* otherwise H-terminated Si(110), band of the Si-H stretch of SiH3 bonded to Si (2 modes per cell) at the reacting site after the step Si2H6(g) → Si2H5* + H* (at two bonded surface atoms (bare Si and bare Si)), 1.3 nm² cell: DFT (PBEsol) (remark: the product may have lower forms) mean length of the stretching bonds 1.501 Å
* clean Ir(111) surface, O atom (bonded to N) of intact adsorbed NO, coverage 0.98 per nm²: RPBE ΔSCF on r2SCAN+rVV10 geometries core-level O 1s binding energy (from the Fermi level, calibrated to one measured line) 530.54 eV
* an isolated pair of neutral In and La atoms, lowest electronic state found, relative to the separate atoms: scalar-relativistic LDA (remark: not checked against measurements) interaction energy (0.8 Å apart) 733.3 eV, interaction energy (0.9 Å apart) 460.4 eV, interaction energy (1 Å apart) 290.7 eV, interaction energy (1.1 Å apart) 187.5 eV, interaction energy (1.2 Å apart) 124.5 eV, interaction energy (1.3 Å apart) 84.75 eV
* the aqueous equilibrium [Cu(C2H7NO)(H2O)4]²⁺ ⇌ [Cu(C2H7NO)(OH)(H2O)2]⁺ + H2O + H⁺, ligand, in any protonation state: ethanolamine: LC-ωPBE-D3(BJ)/SMD//B3LYP-D4 with no outer waters and a literature proton hydration energy (remark: the same calculation in ωB97M-V/SMD missed its lab check; the method's mean absolute error on like measurements is 4.1 log units) pKa at 25 °C 6.8
* amorphous In-Ga-Zn oxide (In:Ga:Zn = 1:1:4), O atom (bonded to 1 In and 3 Zn; 2.79 Å from the defect) at an O vacancy holding one H (charge -1; as H on metal; the missing O was bonded to 1 In, 1 Ga and 1 Zn; nearest metals Ga at 2.0 Å, In at 2.1 Å, Zn at 2.4 Å, In at 3.2 Å and Zn at 3.5 Å): HSE06 on r2SCAN geometries (remark: such values missed their lab check; a learned potential made the glass; it may ionize in a larger cell; metals trap two of the electrons, and in HSE06 such forms are almost never as stable as charge +1) quadrupole coupling C_Q of ¹⁷O -0.97 MHz
* copper (Cu) (Fm-3m), cleavage fracture along a (111) sheet of He_i defects, 4.52 He per nm² or 1 per 4 primitive cells of the plane, neutral cell, cut between atomic planes 2.06 Å apart: DFT (r2SCAN) (remark: the guests' form in the crystal is probably only metastable) traction (at a rigid opening of 2.2 Å) 2.38 GPa
* silicon-rich hydrogenated amorphous silicon nitride (SiN:H) with 13% H (modelled as Si52N56H16), reaction Si-H + HF → Si-F + H2 of one molecule with one Si-H bond, at one 1.49 Å bond picked for a low product, with the attacked Si bonded to 1 H and 3 N, and the leaving H to 1 Si: r2SCAN+rVV10 (remark: not checked against measurements; the glass is a bond-switching model) energy of the molecule beside the bond before it reacts (relative to the free gas and the empty glass) -0.24 eV
* gold (Au): r2SCAN + Boltzmann transport with electron-phonon scattering phonon-limited resistivity at 295 K 2.82 μΩ cm, electron mean free path at 295 K, as ρλ over the phonon-limited resistivity 30.3 nm